Calculated properties

formula & symmetry & system & method & remark & result & experimental value \\
\hline
VNiCoSi3 & I212121 & - & AM05 & - & energy of formation -0.5 eV per atom & - \\
ordered MgSe0.5Te0.5 & R-3m & - & MGGAC & - & mean electron mass 0.28 electron masses & - \\
BaSbAs & Amm2 & - & HSE06 & - & energy of formation -0.9 eV per atom & - \\
CuPtBa & P-6m2 & on the lattice of BaPtZn & MGGAC & - & density of states within about 0.2 eV of the Fermi level 0.370 states/eV per atom; mean Fermi velocity 6.513 10⁵ m/s & - \\
Al2PdCuZr2 & C2/m & - & PBEsol+SOC & - & net moment 0.0 μB per atom & - \\
Sc4O4I3Br & Cm & - & r2SCAN+D3(BJ) & - & lattice constant a 18.98 Å; lattice constant b 3.836 Å; lattice constant c 7.143 Å; density 4.504 g/cm³; mean distance to the nearest neighbour 2.385 Å; β of the conventional cell 92.30 ° & - \\
Ag2PtPd5 & P2/m & - & optB86b-vdW & - & calculated band gap 0.0 eV & - \\
MnF3 & R-3c & on the lattice of CoF3 & PBEsol+DMFT & - & largest lasting moment of a d shell in the paramagnet 3.895 μB; largest instantaneous moment of a d shell 3.944 μB & - \\
RhNbSb & F-43m & - & GGA-PBEsol & - & volume 19 Å³ per atom & - \\
CaPdGa2Ge & I4mm & - & optB88-vdW & - & energy of formation -0.6 eV per atom & - \\
Ga2O3 & Pnma & - & r²SCAN & - & mean electronic relative permittivity 3.549; long-wavelength refractive index (mean over directions) 1.884 & Ga2O3 (C2/m): electronic permittivity = 3.7 (from n squared), refractive index = 1.93 \\
RhCu2Ga & P4/mmm & - & BLYP & - & energy of formation -0.2 eV per atom & - \\
TlIrHfMg & F-43m & - & GGA-PBEsol & - & volume 18 Å³ per atom & - \\
HfZrTi2As2 & I4mm & - & GGA-PBEsol & - & density of states within about 0.2 eV of the Fermi level 0.502 states/eV per atom; shear modulus (Hill average) 78.16 GPa; Young's modulus (Hill average) 200.1 GPa; elastic constant C11 220.1 GPa; elastic constant C12 133.5 GPa; elastic constant C13 93.66 GPa & - \\
InCd2AgS4 & I-42m & -4.5% biaxial strain in the (001) plane & HSE06 & without LO-TO splitting & top optical phonon 329 cm⁻¹ & - \\
Ag5Cu3 & P4/mmm & - & r²SCAN & - & energy of formation 0.1 eV per atom & - \\
ordered Zr0.75Ti0.25O2 & P-43m & -0.8% biaxial strain in the (001) plane & r²SCAN & - & static permittivity 29 & - \\
CoTiSi & P63mc & - & r²SCAN & - & density of states within about 0.2 eV of the Fermi level 0.810 states/eV per atom; Drude plasma energy (mean over directions) 3.299 eV; Drude plasma energy (in the basal plane) 3.101 eV; Drude plasma energy (along c) 3.663 eV; resistivity times mean free path, ρλ (mean over directions) 12.91 10⁻¹⁶ Ω m²; resistivity times mean free path, ρλ (in the basal plane) 14.77 10⁻¹⁶ Ω m² & - \\
Al3WHf2 & R-3m & - & SevenNet-l3i5 (machine-learned potential) & - & energy of formation -0.4 eV per atom & - \\
Al5GaSb6 & C222 & - & r²SCAN & - & density 4.395 g/cm³; mean distance to the nearest neighbour 2.671 Å; lattice constant a 6.176 Å; lattice constant b 18.53 Å; lattice constant c 6.177 Å; mean distance from the Sb site to its 4 nearest neighbours 2.674 Å & - \\
ordered In0.8Ga0.2As & Imm2 & -2% uniaxial strain along [100] & r²SCAN & - & energy relative to the unstrained cell 2.942 meV/atom; uniaxial stress, positive in tension -1.745 GPa & - \\
BaPbWO6 & P312 & at 4 GPa & TASK & - & calculated smallest direct gap 2.203 eV & - \\
WMoBa6O12 & R-3 & - & PBEsol+U & - & energy of mixing from Ba3MoO6 and Ba3WO6 in the R-3 structure 0.428 meV/atom & - \\
ZnBeSi2As4 & I-42m & - & GGA-PBEsol & - & bulk modulus 79 GPa & - \\
Zn2PdLaSi & Imm2 & - & r²SCAN & - & energy of formation -0.7 eV per atom & - \\
CdCaCs2Sb2 & P-4m2 & - & N12 & - & mean electron mass 0.13 electron masses & - \\
ZnTi2Hf & P4/mmm & - & r²SCAN & - & energy of formation -0.1 eV per atom & - \\
Mg2SiGeSb4 & I-4 & - & HSE06 & - & density 4.303 g/cm³; mean distance to the nearest neighbour 2.650 Å; lattice constant a 6.401 Å; lattice constant c 11.99 Å; mean distance from Ge to its 4 nearest neighbours 2.651 Å; mean distance from Si to its 4 nearest neighbours 2.582 Å & - \\
Cu3Ni & Cmmm & - & r²SCAN & - & density of states within about 0.2 eV of the Fermi level 0.508 states/eV per atom; mean Fermi velocity 4.936 10⁵ m/s; Drude plasma energy (mean over directions) 6.095 eV; resistivity times mean free path, ρλ (mean over directions) 8.049 10⁻¹⁶ Ω m²; energy relative to the I4/mmm structure -4.89 meV/atom & - \\
TlCaSbCl6 & P312 & - & LDA & doubtful: it includes the strain energy of another functional's geometry & energy of formation -1.5 eV per atom & - \\
Au3Sr2Ge & R-3m & - & HSEsol & - & density of states within about 0.2 eV of the Fermi level 0.345 states/eV per atom; shear modulus (Hill average) 25.79 GPa; Young's modulus (Hill average) 69.35 GPa; elastic constant C11 114.7 GPa; elastic constant C12 54.74 GPa; elastic constant C13 56.58 GPa & - \\
SrAuSF & P4/nmm & - & r2SCAN+SOC & - & calculated smallest direct gap 0.531 eV & - \\